DFT results

Crystal	Symmetry	Functional	Energy above the convex hull [meV/atom]	Cohesion energy [eV/atom]	Crystallographic density D_x [g cm⁻³]	Formation energy per atom including spin-orbit coupling [eV/atom]
La2SnI2	P-3m1	r2SCAN+rVV10	0.0	4.39	5.36	-1.414